Computed values

At the r²SCAN+rVV10 level, monoclinic PuU₂Rb₂Te₆ in C2/m, monoclinic shows a b-axis electron effective mass of 0.96 m₀ and an electron mass parallel to the a-axis of 9.7 m₀.
At the r²SCAN level, the 193Ir nuclear gamma resonance (NGR) spectrum of orthorhombic Sn₃IrLa in Pmn2₁, orthorhombic shows an Ir Mössbauer isomer shift with respect to iridium metal of -0.31 mm/s.
At the r²SCAN level, rhombohedral Ag₂Cu₁₅Ca₂ in R3̄m, rhombohedral shows an electric field gradient Vzz at Ca of 1.02 ×10²¹ V/m², a ηQ(Ca) of 0.00, a magnitude of the Ca quadrupole coupling constant of 1.01 MHz, a position of the highest-frequency peak in the calcium NQR spectrum of 0.216 MHz, an electric field gradient Vzz at Ag of 6.35 ×10²¹ V/m² and a ηQ(Ag) of 0.00.
At the r²SCAN+rVV10 level, monoclinic NiNSe in P2₁/c, monoclinic shows a real part ε1 of the complex permittivity for 633 nm light of 0.78 and an imaginary permittivity ε″ at 633 nm of 9.9.
At the r²SCAN shifted to the HSE06 gap level, orthorhombic TiSc₂O₅ in Pnma, orthorhombic shows an index of refraction along a at a wavelength of 589 nm of 2.18, a n (E ∥ b, λ = 589 nm) of 2.24 and a refractive index along the c axis at 589 nm of 2.12.
According to HSE06, CuC5O2N2H3Br in Pmc21 has a calculated band gap of 1.60 eV.
According to r²SCAN, orthorhombic Ga₂Sr₅ in Ibam, orthorhombic has a resistivity × MFP, worst axis of 684 ×10⁻¹⁶ Ω m².
According to r²SCAN, rhombohedral Mo₂W₂V in R3̄m, rhombohedral has a ⟨V_Bader⟩(V) of 10.4 Å³, a ⟨V_Bader⟩(W) of 17.2 Å³ and a ⟨V_Bader⟩(Mo) of 15.8 Å³.
According to r²SCAN, tetragonal Pd₆GeSb in P4/mmm, tetragonal has an imaginary part of the interband dielectric function at 3 eV of 13 and an imaginary part of the interband dielectric function at 5 eV of 7.8.
At the r²SCAN+rVV10 level, monoclinic PdKCl₃ in C2/m, monoclinic shows a ⟨V_Bader⟩(K) of 21.2 Å³, a ⟨V_Bader⟩(Pd) of 22.9 Å³ and a ⟨V_Bader⟩(Cl) of 31.5 Å³.
According to r²SCAN, monoclinic ZnIrZr₂ in P2₁/m, monoclinic has a ⟨V_Bader⟩(Zr) of 14.7 Å³, a ⟨V_Bader⟩(Ir) of 26.9 Å³ and a ⟨V_Bader⟩(Zn) of 18.6 Å³.
At the HSE06 level, usovite-type V₂CoCaBa₂F₁₄ shows a calculated minimum direct band gap of 3.65 eV.
At the r²SCAN level, rhombohedral Co₃FeSi₄ in R3, rhombohedral shows a C11 of 408 GPa, a C12 of 131 GPa, a C13 of 127 GPa, a C33 of 410 GPa, a C44 of 134 GPa and a C14 of -7.7 GPa.
At the r²SCAN level, orthorhombic MnW₃B₄ in Pmm2, orthorhombic shows an average net Bader charge per W atom of 0.81 e, an average net Bader charge per Mn atom of 0.75 e and an average net Bader charge per B atom of -0.80 e.
According to r²SCAN, LaSc2Pt2 in I4/mmm has an imaginary part of the interband dielectric function at 3 eV of 6.9 and an imaginary part of the interband dielectric function at 5 eV of 8.2.
According to r²SCAN, rhombohedral Al₃MnMg₂S₈ in R3̄m, rhombohedral has an average net Bader charge per Mg atom of 1.68 e, an average net Bader charge per Mn atom of 1.37 e, an average net Bader charge per Al atom of 2.37 e and an average net Bader charge per S atom of -1.48 e.